First-principles data

Within PBEsol ΔSCF on r2SCAN geometries, the complex formed by an As antisite on the Ga site and substitutional O on the As site (As_Ga–O_As) in gallium arsenide (charge +1, atom: As with 3 As at 2.48 Å and 1 O at 3.11 Å, part of the defect) (remark: such values missed their lab check; one k-point can split like atoms by about 0.3 eV; less sure, as charge may have moved towards the hole) is found to have an As 3d core-electron binding energy shift (ΔCEBE) relative to the pristine lattice of 1.13 eV.